Computed values

Task: estimate the rev-vdW-DF2 result for the dissociation of SiH3N(C(CH3)(NCH(CH3)2))(CH(CH3)2)* into iPr-amd* and SiH3* on the Cu(111) surface (iPr-amd: N,N'-diisopropylacetamidinate) (remark: this method missed its lab check).
Answer: transition-state energy relative to the gas-phase reactant -0.41 eV

Task: estimate the RPBE//rev-vdW-DF2 result for the reaction Co(tmeda)Cl2* → Co(CH3N(CH3)CH2CHN(CH3)CH3)Cl2* + H* on Si-terminated CoSi2(111) precovered with 5.4 CH3 per nm² (1.49 nm² cell, tmeda: tetramethylethylenediamine) (remark: the surface itself rearranges; any barrier to entering the layer is left out; only an estimate, as no saddle converged).
Answer: transition-state energy relative to the gas-phase reactant 1.69 eV

Q: What does optB88-vdW//rev-vdW-DF2 give for the reaction Rh(EtCp)(cod)* → Rh(cyclo[CCH2CH2CHCHCH2CH2CH])(EtCp)* + H* on Rh(211) precovered with 11.2 H per nm² (1.78 nm² cell, cod: 1,5-cyclooctadiene) (remark: the same calculation in rev-vdW-DF2 missed its lab check on clean surfaces' barriers; the barrier may be too high, as the path starts above the reactants' lowest state)?
A: The transition-state energy relative to the gas-phase reactant is -1.34 eV and the transition-state energy relative to that on the clean surface, both referenced to the gas phase is 1.27 eV.

Task: estimate the RPBE//rev-vdW-DF2 result for cleavage of SiHCl3* into SiHCl2* + Cl* on a NbSi2(10-12) slab terminated by Si and pre-covered by 7.8 CH3 per nm² (periodic surface cell of 1.53 square nanometres) (remark: the barrier may be too high, as the path starts above the reactants' lowest state; the surface itself rearranges; the layer rearranges into a higher form than its reference, and a lower one may exist; may include a further rebuilding of the surface; the barrier may be too low, as DFT didn't follow the whole path).
Answer: transition-state energy relative to the gas-phase reactant 3.15 eV

Task: estimate the optB88-vdW//rev-vdW-DF2 result for the reaction MoH2(EtCp)2* → MoH2(cyclo[C(CHCH3)CHCHCHCH])(EtCp)* + H* on Mo(110) precovered with 9.1 NH per nm² (periodic surface cell of 1.75 square nanometres) (remark: the same calculation in rev-vdW-DF2 missed its lab check on clean surfaces' barriers; the layer has a lower arrangement that the search missed; the layer rearranges into a higher form than its reference, and a lower one may exist).
Answer: transition-state energy relative to the gas-phase reactant -1.69 eV and transition-state energy relative to that on the clean surface, both referenced to the gas phase 2.55 eV

Q: What does optB88-vdW//rev-vdW-DF2 give for the reaction SiH3N(CH3)2* → SiH2N(CH3)2* + H* on Si-terminated Mo3Si(110) precovered with 16.3 O per nm² (1.35 nm² cell) (remark: the same calculation in rev-vdW-DF2 missed its lab check on clean surfaces' barriers; the surface itself rearranges; counts from the reactant's rearranged layer; the top may be too high, as its layer is in a higher form than the reactant's; the search may have missed a lower arrangement of the layer; may include a further rebuilding of the surface; any barrier to entering the layer is left out)?
A: The transition-state energy relative to the gas-phase reactant is -1.29 eV.

Q: What does RPBE//rev-vdW-DF2 give for the reaction SiH3I* → SiH2I* + H* on Sc/Si-terminated ScSi(010) (axes c < a < b) (remark: the path may rise further; the barrier may be far too high, as the path may not begin at the reactant's lowest pose; it probably has a faster way to split; only an estimate, as no saddle converged)?
A: The transition-state energy relative to the gas-phase reactant is -0.09 eV.

Q: What does rev-vdW-DF2 give for SiH3OC(CH3)(CHC(CH3)(O))(a) → SiH2OC(CH3)(CHC(CH3)(O))(a) + H(a) over NiSi(010) (Ni/Si-terminated, axes b < a < c) (remark: this method missed its lab check; the barrier may be too low, as DFT didn't follow the whole path)?
A: The transition-state energy relative to the gas-phase reactant is -2.94 eV.